With PBEsol + Landauer transport, we obtain for the Σ53 (950)[001] symmetric tilt grain boundary in fcc Al (remark: the same calculation in r2SCAN missed its lab check) an AR of 0.369 fΩ m², a mean reflection coefficient for electrons of 35.4 % and a Landauer–Büttiker conductance per unit area of 0.9596 ×10¹⁵ S/m².

Calculations on Si substituting for Hf in a TiN(001)/monoclinic HfO2(010)/TiN(001) stack (within the monoclinic HfO2 layer, d = 3.1 Å from the electrode's outermost plane, interface 1, 7 O neighbours, 9.4×10¹³ cm^-2) with HSE06 hybrid DFT (remark: one site in one model; includes another atom's leaving its site; includes a wider rearrangement of the stack; a hybrid's energy for a metal is a doubtful reference; not checked against measurements) yield a formation energy E_f with EF set by the electrode (Si and hcp Hf references) of 2.03 eV.

With scalar-relativistic CCSD(T), we obtain for an isolated neutral S–Lu atom pair (lowest-energy electronic solution found, classical scattering integral over the repulsive part of the pair potential, energy as ECM) (remark: not checked against measurements; less sure, as one determinant describes the pair poorly) a σm at 100 eV of 4.01 Å², a σm at 300 eV of 2.47 Å² and a σm at 1000 eV of 1.30 Å².

With DD-RSH-CAM, we obtain for a Mn_Ta center in B-ditantalum pentoxide [C2/c, no. 15] (remark: less sure for a partly filled d or f shell; this method missed its lab check) an ε(+1/0) − Ev of 1.73 eV, an Ec − ε(+1/0) of 3.92 eV, an ε(-2/-3) − Ev of 3.40 eV and an Ec − ε(-2/-3) of 2.26 eV.

With transition-state theory on rev-vdW-DF2//r2SCAN+rVV10 (no better than guessing on published processes), we obtain for the initial uptake of Hf(NO3)4 with no inhibitor on native tungsten oxide, modeled as amorphous WO3 with 4.1 OH groups per nm², relative to amorphous SiO2 with 4.1 OH groups per nm² (precursor gas at 10 Pa) (remark: this method missed its lab check on sticking probabilities; first steps on ideal surfaces, not a film's selectivity; one patch of a glass that a learned potential made; the slab has a lower form; this approach missed its lab check on selectivity; uptake on oxidised W may be too high) a lg of the uptake rate on surface-oxidised W relative to that on SiO2, at 150 °C of 4.7, a lg of the uptake rate on surface-oxidised W relative to that on SiO2, at 250 °C of 5.0 and a lg of the uptake rate on surface-oxidised W relative to that on SiO2, at 350 °C of 4.9.

With r2SCAN meta-GGA, we obtain for oxygen segregated at the Rh(111)∥N-terminated wz-AlN(000-1) coincidence interface (on the most loosely packed Rh site, 0.75 nm²/solute, 4:3 matched surface cells, rotated 30°, AlN strained by -0.1%/-0.1%) (remark: not checked against measurements; an idealized interface, with no sites tried inside the AlN) an impurity segregation energy, bulk Rh interstitial site as zero (negative = exothermic segregation) of -1.32 eV.

Calculations on an In atom (neighbours O at 2.05, 2.12, 2.17 and 2.20 Å; nearest metal Zn at 2.93 Å; 2.05 Å from the defect) at an O vacancy (charge +1; the missing O was bonded to 1 In and 2 Zn; nearest metals Zn at 1.9 Å, Zn at 1.9 Å, In at 2.1 Å, Zn at 3.3 Å and Zn at 3.4 Å) in indium zinc oxide (amorphous, 1 In per 2 Zn) with LAK on r2SCAN geometries (remark: not checked against measurements; a learned potential made the glass; the isotropic part lacks core polarization; this form is never the stable one in HSE06) yield an isotropic hyperfine parameter a for In-115 of 560 MHz, a principal value of A(¹¹⁵In) with the smallest magnitude of 523 MHz, a ¹¹⁵In hyperfine interaction along the principal axis of second-strongest coupling of 529 MHz and a largest-magnitude principal value of the ¹¹⁵In hyperfine tensor of 628 MHz.

With DFT (PBEsol), we obtain for Ruddlesden-Popper-type Ba3Sn2O7 (stress-free, space group I4/mmm, the ideal Ruddlesden-Popper cell's axes a ≤ b, single domain at 0 K and fixed strain) a static dielectric tensor component εaa of 22.2, a static permittivity in the b direction of 22.2 and a total (ionic + electronic) dielectric constant in the c direction of 15.6.

Calculations on polar orthorhombic (Pca21) Hf0.5Zr0.5O2 with Y on 6.25% of the cation sites and Ta on 6.25% of the cation sites ((001) film at 0% biaxial strain, one quasi-random Hf14Zr14Y2Ta2O64 cell, single domain, axis 1 the long one and 3 along the polarization as counted from fluorite) with r2SCAN meta-GGA (remark: not checked against measurements) yield an elastic constant C44 of 88 GPa, an elastic constant C55 of 84 GPa and an elastic constant C66 of 124 GPa.

With DFT (PBEsol), we obtain for polar orthorhombic ZrO2 (space group 29) with a cation-site Ce fraction of 9.38% (all stresses relaxed to zero, one SQS model Zr29Ce3O64, homogeneous (not domain-wall) switching with polar and spacer layers swapped) (remark: not checked against measurements) a ferroelectric switching barrier of 24.2 meV per formula unit, an energy of the polarization-reversed state with respect to the starting state, for a fixed dopant arrangement of 0.0 meV per formula unit and a ½ΔP on switching, c-axis component of 49.4 μC cm⁻².

With HSE06-D3(BJ)//r2SCAN+rVV10, we obtain for the etch step (*Si)2GeF2 + HF(g) → (*Si)GeF3 + *SiH (HF breaking the Ge-Si back bond; once the site has reacted with 1 HF) on Si0.5Ge0.5(100)-(2×1), with one H on each dimer atom (initial bond lengths at one Ge site: Ge–F 1.74 and 1.76 Å, Ge–Si 2.39 and 2.39 Å, cell area 1.22 nm²) (remark: not checked against measurements; one random arrangement of the alloy) a reactant adsorption energy before reaction (negative means binding) of -0.39 eV and a reaction energy from the separated reactants to the product of -0.12 eV.

With r2SCAN meta-GGA, we obtain for an In atom (bonded to 6 O; 3.84 Å from the defect) at an O vacancy holding one H (charge -1; as H on metal; the missing O was bonded to 2 In and 2 Zn; nearest metals Zn at 1.5 Å, Zn at 2.1 Å, In at 2.5 Å, In at 2.5 Å and In at 2.9 Å) in amorphous In-Ga-Zn-O (In:Ga:Zn = 2:1:1) (remark: such values missed their lab check, which had only other elements; a learned potential made the glass; it may ionize in a larger cell; metals trap two of the electrons, and in HSE06 such forms are almost never as stable as charge +1; includes a lasting rearrangement of the glass) a ¹¹⁵In quadrupolar coupling constant C_Q of 265 MHz and an asymmetry parameter of the nuclear quadrupole interaction of 0.48.

Calculations on an O atom (bonded to 1 In, 1 Ga and 2 Zn; 3.16 Å from the defect) at an O vacancy holding one H (charge -1; as H on metal; the missing O was bonded to 1 In and 2 Zn; nearest metals Zn at 1.9 Å, In at 2.2 Å, Zn at 2.4 Å, Ga at 3.0 Å and Zn at 3.5 Å) in non-crystalline InGaZnO4 with HSE06 on r2SCAN geometries (remark: such values missed their lab check; a learned potential made the glass; metals trap two of the electrons, and in HSE06 such forms are almost never as stable as charge +1) yield a ¹⁷O quadrupolar coupling constant C_Q of -2.80 MHz.

Calculations on the reaction O-H* + butanal → O-(butanal·H)* on amorphous Al2O3 with 7.2 OH per nm² (1.11 nm² cell, gas at 10 Pa) with transition-state theory on rev-vdW-DF2//r2SCAN+rVV10 (remark: this method missed its lab check on sticking probabilities; includes a surface proton's move; one patch of a glass that a learned potential made; other bonds change too; the product can fall back, so it assumes a further step that takes 1 s; the slab has a lower form; with estimated vibrations) yield a log10 of the net rate per site in s⁻¹ at 150 °C, ignoring competing reactions of -14.3, a log10 of the net rate per site in s⁻¹ at 250 °C, ignoring competing reactions of -14.4, a log10 of the net rate per site in s⁻¹ at 350 °C, ignoring competing reactions of -14.5 and a log10 of the net rate per site in s⁻¹ at 450 °C, ignoring competing reactions of -14.5.

Calculations on trichloro(cyclopentadienyl)hafnium adsorbed on a full inhibitor layer of (dimethylamino)trimethylsilane (bound by SiMe3(NMe2) + H* → SiC3H9* + C2H7N; 2.5 per nm²) on amorphous HfO2 with 6.7 OH/nm² (slab cell with a surface area of 1.19 nm²) with r2SCAN+rVV10 (remark: one patch of a glass that a learned potential made) yield a d_min(Cl_molecule–H_surface) of 2.74 angstrom, a vertical position of the precursor's Hf atom relative to the topmost non-hydrogen atom of the unperturbed layer, positive above of 0.1 angstrom and a net Bader charge of the adsorbed molecule of 0.00 e.

Calculations on a vacuum-separated ZrO2 (010) slab containing 6 cation layers and constructed from the monoclinic structure (space group P21/c) (-3% in-plane biaxial strain, unpassivated) with r2SCAN+rVV10 (remark: not checked against measurements; the k-mesh can miss a band edge) yield an ionisation energy (mean of both faces) of 8.33 eV, a mean electron affinity of the two faces of 4.36 eV and a calculated VBM–CBM gap (counting any surface states) of 4.0 eV.